Task: estimate the optB88-vdW//rev-vdW-DF2 result for CH3OH* → CH3* + OH* on CH2CHCHCH2-precovered Ru(0001) (2.0 CH2CHCHCH2/nm²) (slab cell with a surface area of 1.02 nm²) (remark: the same calculation in rev-vdW-DF2 missed its lab check on clean surfaces' barriers; a structure isn't fully relaxed; a lower path, on which other bonds change too, may exist).
Answer: E_TS − E_IS, with the adsorbed reactant as initial state 1.24 eV, reverse activation barrier from the separately adsorbed products 1.98 eV and energy of the activated complex relative to the reactant in the gas phase 0.61 eV

Q: What does optB88-vdW on rev-vdW-DF2 geometries give for an ordered monolayer of the phosphonic acid C6H2F5O3P (R-PO(OH)2 → RPO3H* + H*, R = pentafluorophenyl, H* on a surface anion) on bare monoclinic HfO2(001) (1.9 molecules per nm², 1 per cell) (remark: not checked against measurements; the surface may rebuild to a lower form; protons moved, so the layer isn't quite the equation's product; includes a rearrangement of the surface; the reference surface relaxed to a lower form)?
A: The grafting energy per molecule from the vapour onto the ungrafted surface (favourable when negative) is -4.79 eV.

Q: What does r2SCAN on r2SCAN+rVV10 geometries give for the reaction Sn-O + NH3 → Sn-NH2 + H-O of one molecule with one Sn-O bond in amorphous ZnSnO3 network (for one 1.96 Å Sn–O bond chosen for a low-energy transition state, attacked Sn bonded to 5 O, leaving O bonded to 1 Sn and 2 Zn at 110° and 112° to that bond) (remark: not checked against measurements; a learned potential made the glass; other bonds change too; the search is unsure in glasses with a metal; includes a lasting rearrangement of the glass)?
A: The ΔE(free molecule + empty glass → pre-reaction complex) is 0.82 eV.

Task: estimate the r²SCAN result for a N dopant on an As site paired with a Ga-on-As antisite defect (NAs–GaAs) in zinc-blende AsGa (charge -2, atom: As with 4 Ga at 2.42 to 2.57 Å, 3.9 Å from the defect).
Answer: ground-state q_Bader(As) -0.68 e and shift in the QTAIM atomic charge of As from its value in the defect-free crystal -0.01 e

Q: What does r2SCAN on HSE06 geometries give for a S dopant on an O site paired with an Al dopant on a Si site (SO–AlSi) in quartz (O2Si) (P3_221) (charge 0, spin 1/2, about C1 symmetry, nucleus: O with 2 Si at 1.59 to 1.62 Å, 3.02 Å from the atom with the most spin)?
A: The ¹⁷O nuclear quadrupole coupling e²Qq/h is -5.04 MHz and the net spin within the atom's Voronoi cell is 0.032 electrons.

Task: estimate the harmonic transition-state theory on RPBE//rev-vdW-DF2 result for the reaction Rh(acac)(CO)2* → Rh(acac)(CO)* + CO* on Rh(211) precovered with 1.7 acac per nm² (1.78 nm² cell, acac: acetylacetonate) (remark: any barrier to entering the layer is left out; may be too fast, as any rise to the separated fragments isn't counted).
Answer: log10(reaction probability per collision from the gas) at 300 °C, site blocking by the layer ignored -9.3

Q: What does DD-PBE0 on HSE06 geometries give for Mg on Si's site next to interstitial F in 4H-SiC (P63mc) (4H polytype, charge +1, spin 1, on the quasi-cubic site of Si, about Cs symmetry, nucleus: Si with 4 C at 1.85 to 1.95 Å and 1 Mg at 2.58 Å, 1.87 Å from the atom with the most spin, mean of 2 alike)?
A: The net spin within the atom's Voronoi cell is 0.010 electrons.

Task: estimate the harmonic transition-state theory on r2SCAN+rVV10//rev-vdW-DF2 result for the reaction iPr-amd* → CH3CH(CH3)NCCH3* + CH3CH(CH3)N* on Ni/Si-terminated NiSi(010) (axes b < a < c) (iPr-amd: N,N'-diisopropylacetamidinate) (remark: the same calculation in rev-vdW-DF2 missed its lab check on barriers).
Answer: 200 °C forward rate constant, log10(k/s⁻¹) 4.6, 300 °C forward rate constant, log10(k/s⁻¹) 6.0, 400 °C forward rate constant, log10(k/s⁻¹) 7.0 and log10 of the reverse rate constant in s⁻¹ at 300 °C, per site at unit coverages -3.4

Q: What does r2SCAN+rVV10 give for the ligand transfer F* + Si(CH3)4 → CH3* + SiF(CH3)3, which hands CH3 to the added Zr atom (originally bonded to 6 F) on β-ZrF4(100) with one added ZrF4 unit (1.54 nm² slab cell)?
A: The q_Bader(Zr, reacting atom) at the TS is 2.77 e, the q_Bader(F, reacting atom) at the TS is -0.80 e, the q_Bader(Si, reacting atom) at the TS is 2.88 e and the q_Bader(C, reacting atom) at the TS is -0.57 e.

Q: What does r²SCAN give for a N-site vacancy paired with a B-on-N antisite defect (VN–BN) in hexagonal BN (at the experimental lattice parameters, charge state +1) (remark: such values missed their lab check)?
A: The N 1s initial-state CLS (binding-energy scale, perfect-crystal reference) of one atom at a distance of 2.2 Å from the defect centre is 1.22 eV, the N 1s initial-state CLS (binding-energy scale, perfect-crystal reference) of one atom at a distance of 2.3 Å from the defect centre is 1.52 eV, the N 1s initial-state CLS (binding-energy scale, perfect-crystal reference) of one atom at a distance of 3.2 Å from the defect centre is 1.77 eV, the N 1s initial-state CLS (binding-energy scale, perfect-crystal reference) of one atom at a distance of 3.3 Å from the defect centre is 0.81 eV, the initial-state N 1s core-level binding-energy shift relative to the perfect crystal (single atom 3.4 Å from the defect center, lower value of the 2 inequivalent sites at that distance) is 0.57 eV and the N 1s BE shift vs. defect-free bulk in the initial-state approximation (single atom 3.4 Å from the defect centre, higher-valued of 2 environments at this distance) is 0.72 eV.

Task: estimate the ωB97M-V/SMD//B3LYP-D4 with no outer waters result for Ni(NH3)(H2O)5³⁺ (aq) (octahedral structure, 2S + 1 = 2).
Answer: Wiberg bond index between Ni and coordinated ammonia 0.59, smallest Ni–O(water) Wiberg bond index (WBI) 0.25 and highest Wiberg bond index (WBI) between Ni and a coordinated water molecule 0.30

Task: estimate the r2SCAN with semicore states result for an O atom (bonded to 3 In and 1 Zn at 2.10 to 2.20 Å) in a-InZnO (In:Zn = 2:1) (pristine structure from quench run 3) (remark: such values missed their lab check; a learned potential made the glass).
Answer: nuclear quadrupole coupling constant C_Q of ¹⁷O -2.62 MHz

Q: What does DD-PBE0 on HSE06 geometries give for a Sn dopant on a La site (SnLa) in hexagonal La2O3 (P-3m1) (charge -2, spin 1/2, about C1 symmetry, nucleus: La with 7 O at 2.32 to 2.81 Å, 4.03 Å from the atom with the most spin, mean of 2 alike) (remark: this charge is never the stable one)?
A: The net spin within the atom's Voronoi cell is 0.005 electrons.

Task: estimate the GGA-PBEsol result for the band of the Si-H stretch of SiH bonded to three Si (2 modes per cell) at the reacting site after the step PH3(g) → PH2* + H* (at two bonded surface atoms (bare Ge and bare Ge)) on otherwise hydrogen-terminated Si(110) surface (1.3 nm² per periodic cell) (remark: not checked against measurements; the product may have lower forms; rough, from few k-points).
Answer: infrared band strength per cell, summed over the two in-plane axes 130 km/mol

Task: estimate the transition-state theory with Eckart tunneling on r2SCAN-D4//ωB97X-D3(BJ) result for the gas-phase ligand swap Ti(CH3CH(CH3)O)4 + SiH2Cl2 → Ti(CH3CH(CH3)O)3Cl + SiH2ClOCH(CH3)2 (remark: not checked against measurements; overstated, as the saddle lies below the reactants).
Answer: log₁₀[k_∞(100 °C)/(cm³ molec⁻¹ s⁻¹)] -17.1, log₁₀[k_∞(200 °C)/(cm³ molec⁻¹ s⁻¹)] -17.0, log₁₀[k_∞(300 °C)/(cm³ molec⁻¹ s⁻¹)] -16.8 and log₁₀[k_∞(400 °C)/(cm³ molec⁻¹ s⁻¹)] -16.7

Q: What does ωB97M-V/C-PCM//B3LYP-D4 give for the aqueous cleavage of the Si-O bond of SiF3-OGa(OH)2(H2O) (a cluster model of a silicate of Ga) by HF2⁻ (3 further explicit waters, etchant at 1 mol/L, associative path) (remark: this method missed its lab check; the change with temperature is unreliable; the metal has fewer neighbors than in many solids, so may react far more easily than its film; the metal may hold too few waters; forms with a further bridge, which can be much lower, were left out)?
A: The log10 of the reaction rate per bond in 1/s from the Eyring equation at 80 °C with 1 M etchant is 5.7.

Q: What does transition-state theory on r2SCAN+rVV10 give for a Pt adatom on Al(100) (remark: this method missed its lab check on barriers; the adatom is partly embedded, or the surface buckles under it)?
A: The Γ_hop per path in the easiest direction at 25 °C is 1e-26 s⁻¹, the Γ_hop per path in the easiest direction at 100 °C is 5.8e-19 s⁻¹, the Γ_hop per path in the easiest direction at 250 °C is 4e-10 s⁻¹ and the Γ_hop per path in the easiest direction at 400 °C is 3.2e-05 s⁻¹.

Task: estimate the GGA-PBEsol result for Hf0.5Zr0.5O2 + 12.5 at.% Y (cation basis), orthorhombic Pbca, antipolar, with 3.12% of O sites empty to balance the dopant charge (in-plane lattice fixed to the polar phase's (111) plane at -2% biaxial strain, most stable orientation of this phase, one Hf14Zr14Y4O62 special quasirandom structure) (remark: not checked against measurements).
Answer: smallest pseudocubic lattice constant 5.047 Å, b_pc (a_pc ≤ b_pc ≤ c_pc) 5.092 Å and longest pseudocubic lattice constant 5.183 Å

Q: What does r²SCAN give for a Ga atom (bonded to 5 O; 3.59 Å from the defect) at an O vacancy holding one H (charge -1; as H on metal; the missing O was bonded to 1 In and 2 Ga; nearest metals Ga at 1.8 Å, In at 2.1 Å, Ga at 2.4 Å, In at 3.0 Å and Ga at 3.6 Å) in amorphous In-Ga oxide (In:Ga = 1:2) (remark: such values missed their lab check; a learned potential made the glass; it may ionize in a larger cell; metals trap two of the electrons, and in HSE06 such forms are almost never as stable as charge +1)?
A: The C_Q (e²qQ/h) of ⁷¹Ga is 11.1 MHz and the quadrupolar asymmetry is 0.64.

Q: What does HSE give for Si on Ga's site with added H near the interface of pseudomorphic Al0.25Ga0.75N on GaN(0001) (3.6 Å from the Al0.25Ga0.75N/Ga-face GaN(0001) interface (interface 1), on the GaN side) (remark: one site in one model; a metastable level; the passivant doesn't stay bonded at the defect; this method missed its lab check)?
A: The thermodynamic charge-state transition energy (+1/0) from the valence band top of GaN is 1.30 eV.

Task: estimate the harmonic transition-state theory on RPBE//rev-vdW-DF2 result for the reaction Ir(EtCp)(cod)* → Ir(cod)* + (EtCp)* on Ir(111) precovered with 3.7 CO per nm² (1.61 nm² cell, cod: 1,5-cyclooctadiene) (remark: the barrier may be too high, as the path starts above the reactants' lowest state; any barrier to entering the layer is left out; DFT didn't follow the whole path; may be too fast, as any rise to the separated fragments isn't counted).
Answer: log10(reaction probability per collision from the gas) at 300 °C, site blocking by the layer ignored -26.4

Q: What does RPBE//r2SCAN+rVV10 give for the removal of one surface atom as NbH(g) on H/NbN(100) with 1.3 H atoms nm⁻² adsorbed on the originally clean surface (0.78 nm² slab cell) (remark: not checked against measurements; an upper bound)?
A: The energy of removal at the most favourable site found, using surface ligands where any are needed is 7.37 eV.

Q: What does dielectric-dependent r2SCAN hybrid on r2SCAN geometries give for Ag on Ge's site at the 90° Shockley partial in Ge (Fd-3m) (Burgers vector 1/6⟨112⟩, line along ⟨110⟩, glide plane (111), core structure: glide set, with the double-period reconstruction, one defect per 16.1 Å of line) (remark: the same calculation in r2SCAN missed its lab check in Si; an electronic state is unsure)?
A: The defect–dislocation interaction energy at defect charge q = -1, with attraction counted as positive is 1.36 eV.

Q: What does HSE06 on r2SCAN+rVV10 geometries give for rock salt AlN with Ga on 8.33% of the cation sites and Gd on 8.33% of the cation sites (stress-free, one quasi-random Al40Ga4Gd4N48 cell) (remark: this method missed its lab check; 4f levels left out)?
A: The calculated energy band gap (counting any defect levels) is 3.96 eV.

Q: What does RPBE give for a 4-atom Nb cluster on θ-TaN(0001) with a full layer of NH in the sites of the next N (adsorbed without reacting with the surface) (remark: the same calculation in r2SCAN+rVV10 missed its lab check; a larger cell may hold a lower, longer shape; rests on an intact structure that is metastable against reacting with the surface; an idealized termination)?
A: The E(heaped or upright) − E(flat-lying) is -3.23 eV.

Q: What does r²SCAN give for near-interfacial V_O in Si0.75Ge0.25(001)/SiO2/HfO2 (Si0.75Ge0.25 pseudomorphic to Si) (0.9 Å into the amorphous SiO2 from interface 1, the upper (001) face of Si0.75Ge0.25 against SiO2, at a site bonded to 2 silicon atoms) (remark: one site in one model; shallow levels aren't counted)?
A: The q (E_VBM ≤ E_F ≤ E_CBM, Si0.75Ge0.25) is 0.00 e.

Task: estimate the HSE result for Ni at the P site of monolayer black phosphorus (free-standing) (remark: the spin is unsure; such sites, shapes and spins missed their lab check).
Answer: net spin magnetic moment (q = -1) 2 μB

Q: What does LAK with a full core hole on r2SCAN geometries give for an O atom (of a hydroxyl; neighbours Ga at 1.91 Å (which has 4 O), Zn at 2.19 Å (4 O), In at 2.37 Å (6 O); H at 0.989 Å; 0.99 Å from the defect) at interstitial H (charge +1; as a hydroxyl; nearest metals Ga at 2.3 Å, Zn at 2.3 Å, Ga at 2.4 Å, Ga at 2.5 Å and In at 2.8 Å) in amorphous In-Ga-Zn oxide (In:Ga:Zn = 1:4:1) (1 eV broadening, energy scale calibrated to ZnO's measured peak) (remark: such values missed their lab check; a learned potential made the glass)?
A: The oxygen K-edge XAS onset (0.25 Mb cross-section threshold) is 534.07 eV, the center of mass of the O K-edge XAS spectrum between 528 and 548 eV is 539.56 eV, the O K-edge XAS peak position (1st of 3 peaks) is 537.7 eV, the energy of the 2nd of 3 peaks in the O K-edge XANES is 539.3 eV and the energy of the 3rd of 3 peaks in the O K-edge XAS spectrum is 544.6 eV.

Task: estimate the binary-encounter-Bethe (BEB) theory on G0W0 levels//ωB97X-D3(BJ) result for gaseous Cr(acac)3 (name: tris(acetylacetonato)chromium) (remark: not checked against measurements).
Answer: electron-impact total ionization cross section (TICS) at 10 eV 0.966 Å², electron-impact total ionization cross section (TICS) at 12 eV 2.87 Å², electron-impact total ionization cross section (TICS) at 15 eV 7.41 Å², electron-impact total ionization cross section (TICS) at 20 eV 18.4 Å², electron-impact total ionization cross section (TICS) at 30 eV 34.8 Å² and electron-impact total ionization cross section (TICS) at 50 eV 49.0 Å²

Q: What does r²SCAN give for an O atom (bonded to 2 Ga and 1 Zn; 3.10 Å from the defect) (the higher in shift of 2 such) at interstitial H (charge +1; as a hydroxyl; nearest metals Zn at 2.4 Å, Ga at 2.4 Å, Ga at 2.6 Å, Zn at 2.6 Å and Ga at 2.8 Å) in a-GaZnO (Ga:Zn = 2:1) (remark: not checked against measurements; a learned potential made the glass; includes a lasting rearrangement of the glass; without the cell's charged background, about 0.2 eV higher per unit of positive charge; with the core hole its sign may differ)?
A: The initial-state O 1s core-level binding energy shift relative to the O average in the defect-free film is 0.04 eV and the initial-state O 1s core-level binding energy shift relative to the same atom in the defect-free structure is -0.01 eV.

Q: What does r2SCAN molecular dynamics give for the oxygen recoil atom in GaInO4Zn (Ga/Zn-ordered layered cell with b shortest and c longest, coordinated by 1 Ga and 3 In, 182-atom cell, 0 K, kick direction [1 -0.25 -0.31], 65° off the closest bond direction, missing the O atom 4.5 Å downrange by 0.7 Å, one MD trajectory at 13.1 eV recoil energy)?
A: The number of surviving Ga vacancies is 0.00, the number of surviving In vacancies is 0.00, the number of surviving O vacancies is 1, the number of surviving Zn vacancies is 0.00, the number of surviving interstitials, off-site atoms and antisites is 2 and the number of replacement atoms (excluding antisites) is 0.00.

Q: What does r2SCAN+rVV10 give for Hf(NEtMe)4 adsorbed on bare rutile SnO2(110) (coverage 0.58 per nm², intact) (remark: partly dissociated, with a bond stretched by over 18%; at best metastable, as a reacted form is lower in r2SCAN+rVV10)?
A: The Bader net charge on the adsorbed molecule or its fragments is 0.70 e and the ΔE_vac on adsorption is -1.45 eV.